Within PET-OMat-S (machine-learned potential), MgTiSe₃ (space group R3̄) is found to have a mean atomic volume of 22.6 A^3/atom. Cu₂Co₂PtNi (space group P4/mmm) (under biaxial strain of -0.5% in the (001) plane) was studied in r2SCAN, where its magnetic moment per atom equals 0.74 μB per atom. Within PBEsol, Pd₃Si₂ (space group P3̄m1) is found to have a calculated E_gap of 0.00 eV. TiPt₂S₂Se₄ (space group P3m1) (P = 4 GPa) was studied in r²SCAN+D3(BJ), where its calculated E_gap equals 0.00 eV. Within DD-RSH-CAM, chalcopyrite MgSnP₂ (+3.6% [110] uniaxial strain) is found to have a calculated direct gap Eg,dir of 1.968 eV. Experimentally, unstrained BaSiO3 (orthorhombic, P212121) has a density of 4.399 g/cm³ (298 K). 9R-BaSiO₃ (-3% [11̄00] uniaxial strain) was studied in r2SCAN, where its unit-cell edge length a equals 5.444 Å, its c equals 20.01 Å, its ρ equals 6.085 g/cm³, its mean NN distance equals 1.990 Å, its shortest bond length from Si to its first coordination sphere equals 1.787 Å and its largest Si–ligand distance in the first coordination shell equals 1.870 Å. Hf₂SnS₂Se₄ (space group P3m1) (+2% [112̄0] uniaxial strain) was studied in HSE06+D3(BJ), where its calculated E_gap equals 0.96 eV. Al₄NAs₂Sb (space group I4̄) was studied in BEEF-vdW, where its lowest ω_opt(Γ) (< 0 if imaginary) equals 103.3 cm^-1. SrCaCdAsSb (space group Cmc2₁) (+2% [100] uniaxial strain) was studied in HSE06, where its mean atomic volume equals 29.9 A^3/atom. Rb₂InH₅ (space group I4mm) was studied in r2SCAN, where its mean atomic volume equals 20.3 A^3/atom. Within SOGGA, InB₄P₅ (space group R3m) is found to have a density of states within about 0.2 eV of the Fermi energy of 0.151 states/eV per atom. Within LAK, NaSe (space group P6₃/mmc) is found to have a mean atomic volume of 25.2 A^3/atom. ScVO₄ (space group P2/c) was studied in PBEsol (remark: doubtful: two programs disagree under PBEsol), where its low-frequency dielectric constant equals 42.6. Within HSE06, Zr₄ZnSiC₂ (space group P6̄m2) is found to have a calculated E_gap of 0.00 eV. Within PET-OMat-S (machine-learned potential), ScZrRuCo (space group P4mm) (under biaxial strain of -2.4% in the (100) plane) is found to have an energy difference ΔE with respect to the unstrained lattice of 17.12 meV/atom and a mean in-plane stress (negative in compression) of -7.123 GPa. Na₃Ag₃Sb₂ (space group R3̄m) (+2% [0001] uniaxial strain) was studied in r2SCAN, where its mean atomic volume equals 26.2 A^3/atom. Within LDA, TaRuN (space group P4/nmm) is found to have a formation energy from the elements of -0.83 eV per atom. ordered Cd₀.₇₅Zn₀.₂₅S (space group Amm2) was studied in mTASK, where its calculated direct gap Eg,dir equals 3.011 eV. Within r2SCAN, ordered InP₀.₂₅As₀.₇₅ (space group Pm) is found to have a VRH shear modulus G of 29.86 GPa, a VRH Young's modulus of 76.82 GPa, a Poisson's ratio (Voigt–Reuss–Hill average) of 0.286, an empirical Vickers hardness estimate of 4.509 GPa and a longitudinal wave speed cL in a polycrystal of 4.321 km s⁻¹. Within PBEsol, Au₂SnSb (space group R3m) is found to have a bulk modulus B0 of 88 GPa. Within r2SCAN, Nb₄WCr (space group P4/mmm) is found to have a lowest ω_opt(Γ) (< 0 if imaginary) of 37.52 cm^-1. Within PBEsol, LiSrTlCl₆ (space group P312) is found to have a harmonic average of the effective mass of holes over crystal directions of 1.321 m0, a VRH shear modulus G of 4.23 GPa, a VRH Young's modulus of 11.86 GPa, a C11 of 33.10 GPa and a C12 of 19.16 GPa. BeCu2I4 (space group I-42m) was studied in PBEsol (remark: without LO-TO splitting), where its top zone-centre optical mode equals 433 cm^-1. Within r²SCAN+SOC, VZn3Ga3 (space group R-3m) is found to have a density of states within about 0.2 eV of the Fermi energy of 0.250 states/eV per atom.